DFT results

Tl2SCl4IBr (space group I4mm) / HSE06 hybrid DFT / computed E_gap: 2.18 eV
tetragonal Al3GaIn4As8 (space group I-4m2) / DFT-LDA (remark: doubtful: it includes the strain energy of another functional's geometry) / formation energy from the elements: -0.30 eV per atom
monoclinic Sb2Sc2Se3STe2 (space group Cm) / rVV10 / cell volume per atom: 28.3 Å3/atom
monoclinic Sn2Si2CGe3 (space group Cm) / r2SCAN meta-GGA / mean nearest-neighbour distance of Sn: 2.275 Å
orthorhombic ordered Hf0.2Zr0.8 (space group Immm), -1% biaxial strain in the (010) plane / r2SCAN meta-GGA / a-axis length: 3.102 Å / unit cell dimension b: 5.109 Å / length of lattice vector c: 14.26 Å / D_calc: 7.984 g cm⁻³ / mean nearest-neighbour (NN) spacing: 2.943 Å / minimum distance from Zr to its nearest neighbors: 2.867 Å
Cd3ZnSe3Te (space group P3m1) / Stillinger-Weber (force field) / cell volume per atom: 27.9 Å3/atom
hexagonal AgRbTe (space group P6_3/mmc) / SCAN / formation energy from the elements: -0.74 eV per atom
monoclinic ZrTeSeCl2 (space group Cm) / rVV10 / formation energy from the elements: -1.33 eV per atom
trigonal ZnHg2Be3Se6 (space group P3m1) / MS0 / cell volume per atom: 21.7 Å3/atom
wurtzite CdSe (space group P63mc), +1% uniaxial strain along [1-100] / M05-2X / computed E_gap: 3.81 eV [experiment: unstrained CdSe (hexagonal, P63mc): band gap 1.8 eV]
rhombohedral copper(III) fluoride (CuF3) (space group R-3c), +2.4% biaxial strain in the (10-10) plane / WC / cell volume per atom: 11.2 Å3/atom
monoclinic PtSiO3 (space group C2/m) / rVV10 / average electron effective mass: 1.19 m_e
In2Al3As2Sb3 (space group R3m), on the lattice of In2Ga3As2Sb3 / HSE06 hybrid DFT / computed E_gap: 0.26 eV
Hf2TaS2Se4 (space group P3m1) / r2SCAN+D3(BJ) / cell volume per atom: 23.2 Å3/atom
trigonal AgLaCs2I6 (space group P-3m1) / DFT (PBEsol) / average electron effective mass: 0.67 m_e
cubic TaV3N (space group Pm-3m) / r2SCAN meta-GGA / cell volume per atom: 12.6 Å3/atom